Computed values

MnIr₄ (I4/m)
functional: r2SCAN
density ρ: 19.52 g cm⁻³
decomposition energy (negative if stable): 7 meV per atom
crystal binding energy relative to isolated atoms: 6.52 eV atom⁻¹
DOS at the Fermi level: 0.77 per eV per atom

Zr₂Tc₃Si₄ (C2/c)
functional: r2SCAN
mean formation energy of a set of vacancies: 1.71 eV

Ag₃PS₄ (Pmn2₁)
functional: a calculation of effective masses (r2SCAN on HSE06's structure, without spin-orbit coupling)
vertical energy spacing from the valence band edge to the next band below: 0.32 eV

TiAuAl (P6₃/mmc)
functional: r2SCAN
particle elongation (Gibbs–Wulff construction): 1
flatness of the Wulff polyhedron: 1.16
surface energy weighted by Wulff facet area fractions: 1.59 J/m2
nanoparticle formation energy (size 5 nm): -0.348 eV atom⁻¹
Wulff shape sphericity Ψ: 0.94

In₈Ir(PF₆)₇F₆ (P1̄)
functional: r2SCAN
density ρ: 3.88 g cm⁻³
decomposition energy (negative if stable): 178 meV per atom
crystal binding energy relative to isolated atoms: 3.96 eV atom⁻¹

Fe₅B₂P (I4/mcm)
functional: r2SCAN
B0: 207 GPa

CeFeCo (Imma)
functional: r2SCAN
maximum on-site magnetic moment: 2.61 μ_B
spontaneous magnetization: 0.52 T
absolute DOS spin polarization at EF: 56 %

B2 RuSi
functional: derived from r2SCAN, and from the RPA on the lowest face (on RPBE's orbitals, with r2SCAN's relaxation)
shear modulus × atomic spacing / surface energy (RPA): 13.8

HfPd₅Si(112) surface (P4/mmm)
functional: r2SCAN
non-dissociative H₂O adsorption energy with the r2SCAN functional: -1.03 eV

Sc2Mg2Hf (I4/mmm)
functional: r2SCAN
B0: 57 GPa

Dy4Se3 (R-3m)
functional: r2SCAN+rVV10
B0: 76 GPa

La₂Pd₂O₇ (Fd3̄m)
functional: r2SCAN+rVV10
B0: 183 GPa

Mg4Sb2O9 (P-3c1)
functional: r2SCAN
average volume per atom: 10.8 Å^3/atom

K₃ReN₃ (P2₁/c)
functional: HSE06
calculated VBM–CBM gap: 2.74 eV

Y₇Zr₈TiN₁₆ (P1̄)
functional: r2SCAN
ΔHf: -1.94 eV atom⁻¹

Ba₄Sn₃O₁₀ (Cmce), Te_Sn
functional: the study of a defect in HSE06 (with r2SCAN's lattice and size correction)
HSE06 donor ionization energy: 1.89 eV
HSE06 energy separation between the deepest defect level and the nearest band edge: 1.89 eV

NiWO4 (P2/c), (010) surface
functional: the study of adsorption in HSE06+D4 (starting from r2SCAN's structures)
OH adsorption energy (HSE06+D4): 1.976 eV

Ho₂MgTiO₆ (P2₁/c)
functional: r2SCAN
ΔHf: -3.63 eV atom⁻¹

Rb₂CdSnTe₄ (I4̄2m)
functional: r2SCAN
ΔHf: -0.81 eV atom⁻¹

Pd₈Ge (I4/mmm)
functional: r2SCAN
ΔHf: -0.16 eV atom⁻¹

CaZr₄Se₈ (R3̄m)
functional: r2SCAN
G-modulus: 28 GPa
Young's modulus: 67 GPa

Ir₄Sn₅ (P4̄c2)
functional: HSE06
calculated VBM–CBM gap: 0.00 eV

BaAl4 (I4/mmm), (112) surface
functional: r2SCAN
r²SCAN ΔE_ads(O): -2.22 eV

Fe₂Ni₃ (C2/m)
functional: r2SCAN
particle elongation (Gibbs–Wulff construction): 1.02
flatness of the Wulff polyhedron: 1.01
surface energy weighted by Wulff facet area fractions: 2.322 J/m2
nanoparticle formation energy (size 5 nm): 0.131 eV atom⁻¹
Wulff shape sphericity Ψ: 0.94

Be₄Te₃Se(102) surface (I4̄2m)
functional: r2SCAN+rVV10
ionization potential: 5.66 eV

ZnAlAsSe (R3m), temperature: 300, carriers: electrons, doping: 19
functional: r2SCAN
thermoelectric power factor (PF) anisotropy ratio, best/worst axis, with electron doping optimised for the best axis (AMSET, T = 300 K): 1.1
maximum n-type thermoelectric figure of merit at 300 K for an assumed κL: 0.18
deformation potential constant E1 for electrons: 5.2 eV
high-frequency dielectric constant used as input to AMSET: 7.3
εs (AMSET input): 10.0
effective phonon energy for polar optical scattering: 35 meV

Hf₃ZnN(010) surface (Cmcm)
functional: r2SCAN
γ_surf: 2.21 J/m2

ZnAuB₄C₁₆N₁₆ (C2/m)
functional: r2SCAN+rVV10
B0: 19 GPa

LaMg5Pd2 (Immm)
functional: r2SCAN
ΔHf: -0.46 eV atom⁻¹

defect chalcopyrite CdAl₂Te₄ (I4̄)
functional: the study of doping limits (r2SCAN, against HSE06's band edges)
n-type pinning energy below the CBM: 0.43 eV
E_pin(p-type) − E_VBM: 0.49 eV
minimum of the electron and hole doping limits: 0.43 eV

V₅Si₄ (Pnma)
functional: r2SCAN
average volume per atom: 13.2 Å^3/atom

Ni₅Al₆(011̄4) surface (P3̄m1), spin polarization neglected
functional: r2SCAN
E_vac − EF: 4.74 eV